α-cristobalite SiO2 cut along the (101) plane and hydroxylated to 4.9 Q³ Si–OH groups per nm², etch step (*O)SiCl3 + HCl(g) → *OH + SiCl4(g) (HCl breaking the last Si-O back bond; once the site has reacted with 2 HCl), 1.63 nm² cell; transition-state theory on r²SCAN+rVV10 (remark: this method missed its lab check on barriers); log₁₀ of the barrier-crossing rate (s⁻¹ per free site) from the gas phase at 25 °C and 1 Torr -21.6; log₁₀ of the barrier-crossing rate (s⁻¹ per free site) from the gas phase at 250 °C and 1 Torr -11.5; log₁₀ of the barrier-crossing rate (s⁻¹ per free site) from the gas phase at 600 °C and 1 Torr -6.0; decadic logarithm of the barrier-crossing rate constant in s⁻¹ from the adsorbed state at 25 °C -19.8; decadic logarithm of the barrier-crossing rate constant in s⁻¹ from the adsorbed state at 250 °C -6.3; decadic logarithm of the barrier-crossing rate constant in s⁻¹ from the adsorbed state at 600 °C 0.9
Ge(111):H (1 H per top Ge), etch step (*Ge)3GeBr + HBr(g) → (*Ge)2GeBr2 + *GeH (HBr breaking the Ge-Ge back bond), 1.25 nm² cell; transition-state theory on RPBE//r²SCAN+rVV10 (remark: r2SCAN+rVV10 missed its lab check on barriers); log₁₀ of the barrier-crossing rate (s⁻¹ per free site) from the gas phase at 25 °C and 1 Torr -34.5; log₁₀ of the barrier-crossing rate (s⁻¹ per free site) from the gas phase at 250 °C and 1 Torr -18.4; log₁₀ of the barrier-crossing rate (s⁻¹ per free site) from the gas phase at 600 °C and 1 Torr -9.8
H-covered AlN(000-1), reaction AlCH3(g) + H* → AlH(CH3)* (insertion in a surface bond) at a surface N atom, H on three top atoms in four, 1.00 nm² cell; transition-state theory on RPBE//r²SCAN+rVV10 (remark: not checked against measurements); log10 of the barrier-crossing rate in s⁻¹ per vacant site from the gas phase at 1600 °C and 1 Torr 2.7; decadic logarithm of the unimolecular rate constant (s⁻¹) for reaction of the adsorbed complex at 1100 °C 10.7; decadic logarithm of the unimolecular rate constant (s⁻¹) for reaction of the adsorbed complex at 1350 °C 11.1; decadic logarithm of the unimolecular rate constant (s⁻¹) for reaction of the adsorbed complex at 1600 °C 11.4
(111) surface of silicon with one F atop every top-layer Si atom, etch step (*Si)SiF3 + Cl(g) → *Si• + SiClF3(g) (Cl• breaking the last Si-Si back bond; once the site has reacted with 2 F2), 1.15 nm² cell; transition-state theory on HSE06-D3(BJ)//r²SCAN+rVV10 with a CCSD(T) cluster correction (remark: this method missed its lab check on barriers; an adsorbed atom starts beneath the surface; its electronic state is in doubt; semilocal DFT tends to lower or remove radicals' barriers; without the halogen atom's spin-orbit coupling); log10 r (r in s⁻¹ per free site) from the gas phase at 1 Torr, 25 °C -2.1; log10 r (r in s⁻¹ per free site) from the gas phase at 1 Torr, 250 °C 0.7; log10 r (r in s⁻¹ per free site) from the gas phase at 1 Torr, 600 °C 2.2
clean Ge(001)-(2×1) surface, reaction SiH2Cl2(g) → SiHCl2* + H* (dissociative adsorption; SiHCl2 goes to the Ge atom and H to the Ga atom) at the two atoms of one dimer (bare Ge and bare Ga), 2.56 nm² cell; transition-state theory on HSE06-D3(BJ)//r²SCAN+rVV10 (remark: r2SCAN+rVV10 missed its lab check on barriers; a lower path may exist); log10 r (r in s⁻¹ per free site), from the gas phase at 1 Torr and 300 °C 0.0; log10 r (r in s⁻¹ per free site), from the gas phase at 1 Torr and 400 °C 0.2; log10 r (r in s⁻¹ per free site), from the gas phase at 1 Torr and 500 °C 0.4; log k (base 10, s⁻¹) referenced to the adsorbed state, T = 300 °C 4.8; log k (base 10, s⁻¹) referenced to the adsorbed state, T = 400 °C 5.8; log k (base 10, s⁻¹) referenced to the adsorbed state, T = 500 °C 6.6
otherwise clean 2×2 reconstruction of the GaAs(111)A face, reaction H2(g) + Cl* → H* + HCl(g) (exchange with a surface group; the molecule's H atom bonds to the surface group's Cl atom, and the rest of the molecule stays on the surface) at a surface Ga atom, a neighbouring As bears H, 1.66 nm² cell; transition-state theory on RPBE//r²SCAN+rVV10 (remark: not checked against measurements; this method's largest rise lies between other states); log10 r (r in s⁻¹ per free site), from the gas phase at 1 Torr and 400 °C -1.4; log10 r (r in s⁻¹ per free site), from the gas phase at 1 Torr and 550 °C -0.1; log10 r (r in s⁻¹ per free site), from the gas phase at 1 Torr and 700 °C 0.8
otherwise clean InAs(110), reaction PH3(g) + CH3* → PH2* + CH4(g) (exchange with a surface group; the molecule's H atom bonds to the surface group's C atom, and the rest of the molecule stays on the surface) at a surface In atom, a neighbouring As bears H, 1.57 nm² cell; transition-state theory on rev-vdW-DF2//r²SCAN+rVV10 (remark: not checked against measurements); log10 r (r in s⁻¹ per free site), from the gas phase at 1 Torr and 400 °C -1.4; log10 r (r in s⁻¹ per free site), from the gas phase at 1 Torr and 550 °C -0.8; log10 r (r in s⁻¹ per free site), from the gas phase at 1 Torr and 700 °C -0.3; log k (base 10, s⁻¹) referenced to the adsorbed state, T = 400 °C 4.5; log k (base 10, s⁻¹) referenced to the adsorbed state, T = 550 °C 5.8; log k (base 10, s⁻¹) referenced to the adsorbed state, T = 700 °C 6.7
hydroxylated rutile SnO2(110), with 4.7 terminal OH and 4.7 bridging OH per nm², reaction O-GaCl2* + H2O → O-GaCl(OH)* + HCl (co-reactant's ligand exchange; following O-H* + GaCl3 → O-GaCl2* + HCl; the grafted Ga is bonded to one O and one OH of the surface), 1.29 nm² cell; transition-state theory on r²SCAN+rVV10 (remark: this method missed its lab check on barriers; sensitive to the slab's thickness; the products lie above the transition state); log10 r (r in s⁻¹ per free site), from the gas phase at 1 Torr and 100 °C 1.1; log10 r (r in s⁻¹ per free site), from the gas phase at 1 Torr and 200 °C 1.4; log10 r (r in s⁻¹ per free site), from the gas phase at 1 Torr and 300 °C 1.5; log10 r (r in s⁻¹ per free site), from the gas phase at 1 Torr and 400 °C 1.6; log k (base 10, s⁻¹) referenced to the adsorbed state, T = 100 °C 1.8; log k (base 10, s⁻¹) referenced to the adsorbed state, T = 200 °C 4.1
(0001) face of beta-Si3N4 carrying 6.0 NH2 and 6.0 NH groups per square nanometer, etch step (*N)2(*NH)Si(OCH3) + H2O(g) → (*N)2(*NH)Si(OH) + CH3OH(g) (H2O replacing OCH3), 1.50 nm² cell; transition-state theory on RPBE//r²SCAN+rVV10 (remark: r2SCAN+rVV10 missed its lab check on barriers; a lower path may exist); log₁₀ of the barrier-crossing rate (s⁻¹ per free site) from the gas phase at 25 °C and 1 Torr -39.2; log₁₀ of the barrier-crossing rate (s⁻¹ per free site) from the gas phase at 250 °C and 1 Torr -21.7; log₁₀ of the barrier-crossing rate (s⁻¹ per free site) from the gas phase at 600 °C and 1 Torr -12.2
bare Pd(111), reaction WF6 → WF5* + F* (dissociative adsorption), 1.05 nm² cell; transition-state theory on rev-vdW-DF2//r²SCAN+rVV10 (remark: r2SCAN+rVV10 missed its lab check on barriers; its electronic state is in doubt); log10 r (r in s⁻¹ per free site), from the gas phase at 1 Torr and 100 °C -13.3; log10 r (r in s⁻¹ per free site), from the gas phase at 1 Torr and 200 °C -10.2; log10 r (r in s⁻¹ per free site), from the gas phase at 1 Torr and 300 °C -8.1; log10 r (r in s⁻¹ per free site), from the gas phase at 1 Torr and 400 °C -6.6; log k (base 10, s⁻¹) referenced to the adsorbed state, T = 100 °C -6.3; log k (base 10, s⁻¹) referenced to the adsorbed state, T = 200 °C -2.5
hydroxylated β-Ga2O3(010) with a terminal-OH coverage of 5.8 per nm² and a bridging-OH coverage of 5.8 per nm², reaction O-H* + GaMe2Cl → O-GaMeCl* + CH4 (first ligand exchange), 1.37 nm² cell; transition-state theory on RPBE//r²SCAN+rVV10 (remark: r2SCAN+rVV10 missed its lab check on barriers; a lower path may exist); log10 r (r in s⁻¹ per free site), from the gas phase at 1 Torr and 200 °C -13.5; log10 r (r in s⁻¹ per free site), from the gas phase at 1 Torr and 300 °C -11.3; log10 r (r in s⁻¹ per free site), from the gas phase at 1 Torr and 400 °C -9.7; log k (base 10, s⁻¹) referenced to the adsorbed state, T = 100 °C -5.7; log k (base 10, s⁻¹) referenced to the adsorbed state, T = 200 °C -1.8; log k (base 10, s⁻¹) referenced to the adsorbed state, T = 300 °C 0.7
otherwise bare InN(10-10), reaction NH3(g) + C2H5* → NH2* + C2H6(g) (exchange with a surface group; the molecule's H atom bonds to the surface group's C atom, and the rest of the molecule stays on the surface) at a surface In atom, a neighbouring N bears H, 1.61 nm² cell; transition-state theory on RPBE//r²SCAN+rVV10 (remark: not checked against measurements; the barrier may be largely the molecule's release from another site); log10 r (r in s⁻¹ per free site), from the gas phase at 1 Torr and 400 °C -2.2; log10 r (r in s⁻¹ per free site), from the gas phase at 1 Torr and 550 °C -1.4; log10 r (r in s⁻¹ per free site), from the gas phase at 1 Torr and 700 °C -0.8; log k (base 10, s⁻¹) referenced to the adsorbed state, T = 400 °C 2.4; log k (base 10, s⁻¹) referenced to the adsorbed state, T = 550 °C 4.3; log k (base 10, s⁻¹) referenced to the adsorbed state, T = 700 °C 5.7
anatase TiO2(001) hydroxylated to 4.7 terminal OH per nm², etch step *Ti + *OH + HCl(g) → *Ti-Cl + H2O(g) (HCl turning OH into H2O), 1.28 nm² cell; transition-state theory on HSE06-D3(BJ)//r²SCAN+rVV10 (remark: not checked against measurements; the products lie above the transition state); log10 r (r in s⁻¹ per free site) from the gas phase at 1 Torr, 25 °C 0.9; log10 r (r in s⁻¹ per free site) from the gas phase at 1 Torr, 250 °C 1.2; log10 r (r in s⁻¹ per free site) from the gas phase at 1 Torr, 600 °C 1.4; common logarithm of the elementary-step rate constant in s⁻¹ at 25 °C, referenced to the adsorbed state 2.4; common logarithm of the elementary-step rate constant in s⁻¹ at 250 °C, referenced to the adsorbed state 6.4; common logarithm of the elementary-step rate constant in s⁻¹ at 600 °C, referenced to the adsorbed state 8.5
unpassivated clean InP(110) surface, reaction GeH4(g) → GeH3* + H* (dissociative adsorption; GeH3 goes to the In atom and H to the P atom) at two bonded surface atoms (bare In and bare P), 1.47 nm² cell; transition-state theory on rev-vdW-DF2//r²SCAN+rVV10 (remark: r2SCAN+rVV10 missed its lab check on barriers); log10 r (r in s⁻¹ per free site), from the gas phase at 1 Torr and 400 °C -3.1; log10 r (r in s⁻¹ per free site), from the gas phase at 1 Torr and 550 °C -1.8; log10 r (r in s⁻¹ per free site), from the gas phase at 1 Torr and 700 °C -0.8; log k (base 10, s⁻¹) referenced to the adsorbed state, T = 400 °C 4.1; log k (base 10, s⁻¹) referenced to the adsorbed state, T = 550 °C 5.7; log k (base 10, s⁻¹) referenced to the adsorbed state, T = 700 °C 6.8
Ge(001)-(2×1):Cl, reaction GeH4(g) + Cl* → GeH3* + HCl(g) (exchange with a surface group; the two bonds swap partners) at a surface Sn atom next to Ge, 2.56 nm² cell; transition-state theory on RPBE//r²SCAN+rVV10 (remark: not checked against measurements); log10 r (r in s⁻¹ per free site), from the gas phase at 1 Torr and 300 °C -15.3; log10 r (r in s⁻¹ per free site), from the gas phase at 1 Torr and 400 °C -12.5; log10 r (r in s⁻¹ per free site), from the gas phase at 1 Torr and 500 °C -10.4
fluorinated α-Al2O3(0001), with 15.3 F per nm², ligand transfer F* + BI3 → I* + BFI2, which hands I to a top Al atom (originally bonded to 3 O and 3 F), 1.37 nm² cell; transition-state theory on RPBE//r²SCAN+rVV10 (remark: r2SCAN+rVV10 missed its lab check on barriers; a surface atom is also pulled from its site); log10 r (r in s⁻¹ per free site) from the gas phase at 1 Torr, 150 °C -38.3; log10 r (r in s⁻¹ per free site) from the gas phase at 1 Torr, 250 °C -30.8; log10 r (r in s⁻¹ per free site) from the gas phase at 1 Torr, 350 °C -25.7
fluorine-terminated m-ZrO2(-111) with a F surface density of 18.0 nm⁻², ligand transfer F* + SiCl3(CH3) → Cl* + SiFCl2(CH3), which hands Cl to a top Zr atom (originally bonded to 5 F and 3 O), 1.33 nm² cell; transition-state theory on r²SCAN+rVV10 (remark: this method missed its lab check on barriers; a higher saddle may lie on the way; the starting site has a lower form; the surface is metastable, as it has a lower form); log10 r (r in s⁻¹ per free site) from the gas phase at 1 Torr, 150 °C -4.2; log10 r (r in s⁻¹ per free site) from the gas phase at 1 Torr, 250 °C -3.4; log10 r (r in s⁻¹ per free site) from the gas phase at 1 Torr, 350 °C -2.7; common logarithm of the elementary-step rate constant in s⁻¹ at 150 °C, referenced to the adsorbed state 1.6; common logarithm of the elementary-step rate constant in s⁻¹ at 250 °C, referenced to the adsorbed state 3.5; common logarithm of the elementary-step rate constant in s⁻¹ at 350 °C, referenced to the adsorbed state 4.7
Si0.5Ge0.5(100)-(2×1), with one Cl on each dimer atom, etch step (*Ge)2GeCl2 + HCl(g) → (*Ge)GeCl3 + *GeH (HCl breaking the Ge-Ge back bond; once the site has reacted with 1 HCl), at the Ge that starts bonded to Cl at 2.17, Cl at 2.18, Ge at 2.45 and Ge at 2.46 Å, whose 2.46 Å bond breaks, 1.22 nm² cell; transition-state theory on RPBE//r²SCAN+rVV10 (remark: r2SCAN+rVV10 missed its lab check on barriers; includes the strain of a crowded layer; one random arrangement of the alloy); log₁₀ of the barrier-crossing rate (s⁻¹ per free site) from the gas phase at 25 °C and 1 Torr -29.4; log₁₀ of the barrier-crossing rate (s⁻¹ per free site) from the gas phase at 250 °C and 1 Torr -15.6; log₁₀ of the barrier-crossing rate (s⁻¹ per free site) from the gas phase at 600 °C and 1 Torr -8.1
clean AlAs(001)-c(4×4)β, reaction Al(CH3)3(g) → Al(CH3)2* + CH3* (dissociative adsorption) at the two atoms of one dimer (bare As and bare As), the dimer is the middle one of its block, 1.28 nm² cell; transition-state theory on HSE06-D3(BJ)//r²SCAN+rVV10 (remark: r2SCAN+rVV10 missed its lab check on barriers); log10 of the barrier-crossing rate in s⁻¹ per vacant site from the gas phase at 400 °C and 1 Torr -4.0; log10 of the barrier-crossing rate in s⁻¹ per vacant site from the gas phase at 550 °C and 1 Torr -3.1; log10 of the barrier-crossing rate in s⁻¹ per vacant site from the gas phase at 700 °C and 1 Torr -2.4; decadic logarithm of the unimolecular rate constant (s⁻¹) for reaction of the adsorbed complex at 400 °C 1.4; decadic logarithm of the unimolecular rate constant (s⁻¹) for reaction of the adsorbed complex at 550 °C 3.3; decadic logarithm of the unimolecular rate constant (s⁻¹) for reaction of the adsorbed complex at 700 °C 4.6
hydroxylated cubic bixbyite Y2O3(111) with 3.1 bridging OH groups per nm², reaction O-Y(MeCp)2* + H2O → O-Y(MeCp)(OH)* + MeCpH (co-reactant's ligand exchange; following O-H* + Y(MeCp)3 → O-Y(MeCp)2* + MeCpH; the grafted Y is bonded to one O and one OH of the surface), 1.94 nm² cell; transition-state theory on rev-vdW-DF2//r²SCAN+rVV10 (remark: r2SCAN+rVV10 missed its lab check on barriers; the barrier may be largely the molecule's release from another site; the products lie above the transition state); log10 r (r in s⁻¹ per free site), from the gas phase at 1 Torr and 200 °C 3.1; log10 r (r in s⁻¹ per free site), from the gas phase at 1 Torr and 300 °C 3.0; log10 r (r in s⁻¹ per free site), from the gas phase at 1 Torr and 400 °C 2.9; log k (base 10, s⁻¹) referenced to the adsorbed state, T = 100 °C 2.2; log k (base 10, s⁻¹) referenced to the adsorbed state, T = 200 °C 4.5; log k (base 10, s⁻¹) referenced to the adsorbed state, T = 300 °C 6.0
β-ZrF4(-111), ligand transfer F* + Zn(CH3)2 → CH3* + ZnF(CH3), which hands CH3 to a top Zr atom (originally bonded to 6 F), 1.80 nm² cell; transition-state theory on HSE06-D3(BJ)//r²SCAN+rVV10 (remark: r2SCAN+rVV10 missed its lab check on barriers; the products lie above the transition state); log10 r (r in s⁻¹ per free site) from the gas phase at 1 Torr, 150 °C -1.8; log10 r (r in s⁻¹ per free site) from the gas phase at 1 Torr, 250 °C -1.2; log10 r (r in s⁻¹ per free site) from the gas phase at 1 Torr, 350 °C -0.8; common logarithm of the elementary-step rate constant in s⁻¹ at 150 °C, referenced to the adsorbed state 2.7; common logarithm of the elementary-step rate constant in s⁻¹ at 250 °C, referenced to the adsorbed state 4.4; common logarithm of the elementary-step rate constant in s⁻¹ at 350 °C, referenced to the adsorbed state 5.5
amorphous Ta2O5 surface with an OH density of 4.7 nm⁻², reaction O-Zr(NMe2)3* + H2O → O-Zr(NMe2)2(OH)* + HNMe2 (co-reactant's ligand exchange; following O-H* + Zr(NMe2)4 → O-Zr(NMe2)3* + HNMe2; the grafted Zr is bonded to two O and one OH of the surface), 1.27 nm² cell; transition-state theory on rev-vdW-DF2//r²SCAN+rVV10 (remark: r2SCAN+rVV10 missed its lab check on barriers; a higher saddle may lie on the way; one patch of a glass that a learned potential made; the reference surface relaxed to a lower form; the starting fragment isn't quite the equation's); log10 r (r in s⁻¹ per free site), from the gas phase at 1 Torr and 100 °C 0.6; log10 r (r in s⁻¹ per free site), from the gas phase at 1 Torr and 200 °C 1.0; log10 r (r in s⁻¹ per free site), from the gas phase at 1 Torr and 300 °C 1.2; log10 r (r in s⁻¹ per free site), from the gas phase at 1 Torr and 400 °C 1.4; log k (base 10, s⁻¹) referenced to the adsorbed state, T = 100 °C 1.6; log k (base 10, s⁻¹) referenced to the adsorbed state, T = 200 °C 3.9
amorphous-phase AlOF, ligand transfer F* + GeCl4 → Cl* + GeFCl3, which hands Cl to a top Al atom (originally bonded to 4 F and 2 O), 1.39 nm² cell; transition-state theory on rev-vdW-DF2//r²SCAN+rVV10 (remark: r2SCAN+rVV10 missed its lab check on barriers; one site of one small amorphous model; the starting site has a lower form); log10 r (r in s⁻¹ per free site) from the gas phase at 1 Torr, 150 °C -6.4; log10 r (r in s⁻¹ per free site) from the gas phase at 1 Torr, 250 °C -5.0; log10 r (r in s⁻¹ per free site) from the gas phase at 1 Torr, 350 °C -4.1; common logarithm of the elementary-step rate constant in s⁻¹ at 150 °C, referenced to the adsorbed state 0.5; common logarithm of the elementary-step rate constant in s⁻¹ at 250 °C, referenced to the adsorbed state 2.7; common logarithm of the elementary-step rate constant in s⁻¹ at 350 °C, referenced to the adsorbed state 4.1